Calculated properties

compound; symmetry; case; theory; remark; isotropic ²⁹Si hyperfine coupling a [MHz]; axial ²⁹Si hyperfine coupling b (A∥ = a + 2b) [MHz]
diamond cubic Si; Fd-3m; Sb on Si's site next to interstitial C, charge +2, spin 1/2, about Cs symmetry, nucleus: Si with 4 Si at 2.34 to 2.36 Å, 3.25 Å from the atom with the most spin, mean of 2 alike; r2SCAN on HSE06 geometries; the isotropic part lacks core polarization; -25.3; -5.35